Simulation summary

PBEsol ΔSCF on HSE06 geometries predicts that a Si atom (bonded to 1 H at 1.48 Å, 2 Si at 2.34 to 2.36 Å and 1 Ge at 2.39 Å; bonded to the added H; 1.5 Å into the Si0.75Ge0.25 from the Si0.75Ge0.25/SiO2 interface at the channel's upper face) at a Si vacancy with added 3 H (charge 0; spin moment 1 μB; 2.9 Å into the Si0.75Ge0.25 from the Si0.75Ge0.25/SiO2 interface at the channel's upper face) in a stack of Si0.75Ge0.25(001) channel strained to Si with HfO2/SiO2 as gate dielectric (remark: atoms' shifts narrowly missed their lab check; one small model of the interface; the alloy is an ordered stand-in; the frozen core made Si's shifts 12% too large in test molecules) has a ΔE_B^initial(Si 2p) vs. the same atom without the defect of -0.32 eV and a ΔE_B^final(Si 2p), screening term only, vs. the same atom without the defect of 0.20 eV.